Calculated properties

ordered Hg0.25Zn0.75Se (11-20) [P3m1], 8.1-Å-thick slab by optB88-vdW => calculated band gap E_g 1.7 eV
V4W3 [I4/mmm], (001) surface, 10.6 Å film by optB88-vdW => calculated band gap E_g 0.0 eV
ZnRh2Sr (10-10) [R-3m], 7.6-Å-thick slab by HSE06 => calculated band gap E_g 0.0 eV
ordered Mg0.2Zn0.8Se0.8S0.2 [C2] by r²SCAN0 => calculated band gap E_g 3.6 eV